Computed values

Calculations on CuSn(BO3)2 [P-1] with r²SCAN shifted to the HSE06 gap yield a n(589 nm) at 50° from c of 1.75, a n(589 nm) at 42° from c of 1.83 and a n (λ = 589 nm, E at 23° to a) of 1.90.